First-principles data

PBEsol ΔSCF on r2SCAN+rVV10 geometries predicts that a Mo atom (bonded to 6 C, and to Ga of the surface) of intact adsorbed Mo(CO)6 on bare β-Ga2O3(010) (coverage 0.73 per nm²) (remark: not checked against measurements; the surface is metastable, as it has a lower form; less sure for a transition metal in a compound) has a core-level Mo 3d5/2 binding-energy shift (relative to Mo bonded to 6 C in gaseous hexacarbonylmolybdenum) of -0.02 eV.